hafnium oxysulfide (HfOS) (P2_13), temperature: 300; DFT (r2SCAN); r2SCAN BTE lattice thermal conductivity along c at 300 K: 9.11 W/m-K
ordered Mg0.4Cd0.6Se (I-4m2); r2SCAN with independent particles and G0W0's gap, where absorption reaches 1 per μm; threshold energy hν for an absorption coefficient of 1 per micron: 2.71 eV
TaSbN2 (R-3m); r2SCAN+rVV10; shear modulus of elasticity: 69 GPa; elastic modulus: 181 GPa
SiTe2 (R-3m); r2SCAN+D4; calculated band gap Eg: 0.00 eV